{"compound": "a-InGaZnO (In:Ga:Zn = 2:3:1)", "system": "In atom (neighbours O at 2.05, 2.09, 2.11, 2.15 and 2.24 Å; nearest metal Ga at 2.95 Å; 2.57 Å from the defect) at an O vacancy with one H 3.0 Å away (charge 0; as H on metal; the missing O was bonded to 2 In, 1 Ga and 1 Zn; the metals nearest to the vacant site are In at 1.9 Å, In at 2.0 Å, In at 2.6 Å, In at 2.9 Å and In at 3.4 Å)", "method": "r2SCAN", "remark": "not checked against measurements; a learned potential made the glass; the structure isn't a minimum in HSE06; this method's Ga and In couplings were 30 to 70% too small in two measured radicals; the isotropic part lacks core polarization; this form is never the stable one in HSE06", "isotropic ¹¹⁵In hyperfine coupling [MHz]": 39.9, "principal ¹¹⁵In hyperfine value (smallest in size) [MHz]": 37.1, "principal ¹¹⁵In hyperfine value (middle in size) [MHz]": 39.3, "principal ¹¹⁵In hyperfine value (largest in size) [MHz]": 43.2}
{"compound": "amorphous In-Ga mixed oxide with a molar In-to-Ga ratio of 1:5", "system": "In atom (neighbours O at 2.01, 2.05, 2.12, 2.14 and 2.35 Å; nearest metal Ga at 2.99 Å; 5.05 Å from the defect) at an O vacancy with one H 3.1 Å away (charge 0; as a hydroxyl; the missing O was bonded to 1 In and 2 Ga; the metals nearest to the vacant site are Ga at 1.5 Å, Ga at 1.5 Å, Ga at 3.0 Å, In at 3.0 Å and In at 3.4 Å)", "method": "HSE06 on r2SCAN geometries", "remark": "not checked against measurements; a learned potential made the glass; this method's Ga and In couplings were 30 to 70% too small in two measured radicals; the isotropic part lacks core polarization; this form is never the stable one in HSE06", "isotropic ¹¹⁵In hyperfine coupling [MHz]": 228, "principal ¹¹⁵In hyperfine value (smallest in size) [MHz]": 227, "principal ¹¹⁵In hyperfine value (middle in size) [MHz]": 229, "principal ¹¹⁵In hyperfine value (largest in size) [MHz]": 229}
{"compound": "amorphous In-Ga mixed oxide with a molar In-to-Ga ratio of 1:2", "system": "In atom (neighbours O at 2.09, 2.12, 2.13, 2.26, 2.35 and 2.62 Å; nearest metal Ga at 3.10 Å; 5.3 Å from the defect) at an O vacancy (charge +1; the missing O was bonded to 1 In and 2 Ga; nearest metals Ga at 2.0 Å, In at 2.0 Å, Ga at 2.5 Å, Ga at 3.0 Å and Ga at 3.4 Å)", "method": "HSE06 on r2SCAN geometries", "remark": "not checked against measurements; a learned potential made the glass; this method's Ga and In couplings were 30 to 70% too small in two measured radicals; the isotropic part lacks core polarization; this form is never the stable one in HSE06", "isotropic ¹¹⁵In hyperfine coupling [MHz]": 82.4, "principal ¹¹⁵In hyperfine value (smallest in size) [MHz]": 81.1, "principal ¹¹⁵In hyperfine value (middle in size) [MHz]": 81.2, "principal ¹¹⁵In hyperfine value (largest in size) [MHz]": 84.7}
{"compound": "a-InGaZnO (In:Ga:Zn = 2:1:3)", "system": "In atom (neighbours O at 2.11, 2.20, 2.20, 2.26, 2.31 and 2.34 Å; nearest metal Zn at 3.20 Å; 4.17 Å from the defect) at an O vacancy with one H 2.9 Å away (charge 0; as H on metal; the missing O was bonded to 3 In; the metals nearest to the vacant site are In at 2.1 Å, In at 2.5 Å, In at 2.6 Å, Ga at 2.7 Å and Ga at 3.1 Å)", "method": "LAK on r2SCAN geometries", "remark": "not checked against measurements; a learned potential made the glass; the structure isn't a minimum in HSE06; it may ionize in a larger cell; the isotropic part lacks core polarization; this form is never the stable one in HSE06", "isotropic ¹¹⁵In hyperfine coupling [MHz]": 144, "principal ¹¹⁵In hyperfine value (smallest in size) [MHz]": 141, "principal ¹¹⁵In hyperfine value (middle in size) [MHz]": 141, "principal ¹¹⁵In hyperfine value (largest in size) [MHz]": 149}
{"compound": "amorphous In-Ga mixed oxide with a molar In-to-Ga ratio of 1:1", "system": "In atom (neighbours O at 2.02, 2.05, 2.09 and 2.18 Å; nearest metal Ga at 3.10 Å; 2.2 Å from the defect) at an O vacancy with one H 3.1 Å away (charge 0; as H on metal; the missing O was bonded to 1 In and 2 Ga; the metals nearest to the vacant site are Ga at 1.9 Å, Ga at 2.2 Å, In at 2.2 Å, Ga at 2.6 Å and Ga at 3.5 Å)", "method": "LAK on r2SCAN geometries", "remark": "not checked against measurements; a learned potential made the glass; it may ionize in a larger cell; the isotropic part lacks core polarization; this form is never the stable one in HSE06", "isotropic ¹¹⁵In hyperfine coupling [MHz]": 448, "principal ¹¹⁵In hyperfine value (smallest in size) [MHz]": 425, "principal ¹¹⁵In hyperfine value (middle in size) [MHz]": 427, "principal ¹¹⁵In hyperfine value (largest in size) [MHz]": 491}
{"compound": "a-InGaZnO (In:Ga:Zn = 4:2:3)", "system": "In atom (neighbours O at 2.09, 2.10 and 2.13 Å; nearest metal Ga at 3.29 Å; 1.86 Å from the defect) with the most spin in its sphere at an O vacancy holding one H (charge 0; as H on metal; the missing O was bonded to 3 In and 1 Zn; nearest metals In at 1.9 Å, In at 2.4 Å, Zn at 2.5 Å, In at 2.6 Å and Zn at 3.6 Å)", "method": "HSE06 on r2SCAN geometries", "remark": "not checked against measurements; a learned potential made the glass; it may ionize in a larger cell; this method's Ga and In couplings were 30 to 70% too small in two measured radicals; the isotropic part lacks core polarization; this form is never the stable one in HSE06", "isotropic ¹¹⁵In hyperfine coupling [MHz]": 6876, "principal ¹¹⁵In hyperfine value (smallest in size) [MHz]": 6779, "principal ¹¹⁵In hyperfine value (middle in size) [MHz]": 6782, "principal ¹¹⁵In hyperfine value (largest in size) [MHz]": 7067}
{"compound": "amorphous InGaZnO4", "system": "In atom (neighbours O at 2.06, 2.14, 2.16, 2.20 and 2.20 Å; H at 2.17 Å; nearest metal Ga at 2.97 Å; 2.17 Å from the defect) at an O vacancy holding one H (charge 0; as H on metal; the missing O was bonded to 3 In and 1 Zn; nearest metals Zn at 1.8 Å, In at 1.9 Å, In at 2.3 Å, In at 2.3 Å and Ga at 3.5 Å)", "method": "HSE06 on r2SCAN geometries", "remark": "not checked against measurements; a learned potential made the glass; it may ionize in a larger cell; this method's Ga and In couplings were 30 to 70% too small in two measured radicals; the isotropic part lacks core polarization; this form is never the stable one in HSE06", "isotropic ¹¹⁵In hyperfine coupling [MHz]": 264, "principal ¹¹⁵In hyperfine value (smallest in size) [MHz]": 255, "principal ¹¹⁵In hyperfine value (middle in size) [MHz]": 256, "principal ¹¹⁵In hyperfine value (largest in size) [MHz]": 280}
{"compound": "a-InGaZnO (In:Ga:Zn = 3:1:2)", "system": "In atom (neighbours O at 2.05, 2.06, 2.13, 2.17 and 2.20 Å; nearest metal In at 3.38 Å; 5.12 Å from the defect) at an O vacancy with one H 2.7 Å away (charge 0; as H on metal; the missing O was bonded to 1 In, 1 Ga and 2 Zn; the metals nearest to the vacant site are Ga at 1.7 Å, In at 2.0 Å, Zn at 2.8 Å, Zn at 3.0 Å and Zn at 3.0 Å)", "method": "r2SCAN", "remark": "not checked against measurements; a learned potential made the glass; it may ionize in a larger cell; this method's Ga and In couplings were 30 to 70% too small in two measured radicals; the isotropic part lacks core polarization; this form is never the stable one in HSE06", "isotropic ¹¹⁵In hyperfine coupling [MHz]": 109, "principal ¹¹⁵In hyperfine value (smallest in size) [MHz]": 106, "principal ¹¹⁵In hyperfine value (middle in size) [MHz]": 106, "principal ¹¹⁵In hyperfine value (largest in size) [MHz]": 115}
{"compound": "amorphous In-Ga-Zn oxide (In:Ga:Zn = 4:1:1)", "system": "In atom (neighbours O at 2.08, 2.11, 2.11 and 2.24 Å; nearest metal Ga at 2.66 Å; 3.11 Å from the defect) at an O vacancy holding one H (charge 0; as H on metal; the missing O was bonded to 3 In; nearest metals In at 1.9 Å, In at 2.3 Å, In at 2.8 Å, In at 3.1 Å and Ga at 3.1 Å)", "method": "r2SCAN", "remark": "not checked against measurements; a learned potential made the glass; the structure isn't a minimum in HSE06; this method's Ga and In couplings were 30 to 70% too small in two measured radicals; the isotropic part lacks core polarization; this form is never the stable one in HSE06", "isotropic ¹¹⁵In hyperfine coupling [MHz]": 2035, "principal ¹¹⁵In hyperfine value (smallest in size) [MHz]": 1973, "principal ¹¹⁵In hyperfine value (middle in size) [MHz]": 1975, "principal ¹¹⁵In hyperfine value (largest in size) [MHz]": 2158}
{"compound": "amorphous In-Ga-Zn oxide (In:Ga:Zn = 5:1:6)", "system": "In atom (neighbours O at 2.14, 2.18, 2.19 and 2.21 Å; H at 1.88 Å; nearest metal In at 3.10 Å; 1.88 Å from the defect) at an O vacancy with one H 3.5 Å away (charge 0; as H on metal; the missing O was bonded to 3 In; the metals nearest to the vacant site are In at 2.0 Å, In at 2.3 Å, In at 2.5 Å, In at 2.8 Å and Zn at 3.4 Å)", "method": "LAK on r2SCAN geometries", "remark": "not checked against measurements; a learned potential made the glass; it may ionize in a larger cell; the isotropic part lacks core polarization; this form is never the stable one in HSE06", "isotropic ¹¹⁵In hyperfine coupling [MHz]": 103, "principal ¹¹⁵In hyperfine value (smallest in size) [MHz]": 92.0, "principal ¹¹⁵In hyperfine value (middle in size) [MHz]": 95.0, "principal ¹¹⁵In hyperfine value (largest in size) [MHz]": 123}
{"compound": "a-InGaZnO (In:Ga:Zn = 3:2:1)", "system": "In atom (neighbours O at 2.03, 2.04, 2.17, 2.22, 2.33 and 2.48 Å; nearest metal In at 3.07 Å; 4.85 Å from the defect) at an O vacancy holding one H (charge 0; as H on metal; the missing O was bonded to 2 In, 1 Ga and 1 Zn; nearest metals Zn at 1.9 Å, Ga at 2.0 Å, In at 2.5 Å, In at 3.0 Å and In at 3.6 Å)", "method": "HSE06 on r2SCAN geometries", "remark": "not checked against measurements; a learned potential made the glass; it may ionize in a larger cell; this method's Ga and In couplings were 30 to 70% too small in two measured radicals; the isotropic part lacks core polarization; this form is never the stable one in HSE06", "isotropic ¹¹⁵In hyperfine coupling [MHz]": 193, "principal ¹¹⁵In hyperfine value (smallest in size) [MHz]": 191, "principal ¹¹⁵In hyperfine value (middle in size) [MHz]": 191, "principal ¹¹⁵In hyperfine value (largest in size) [MHz]": 196}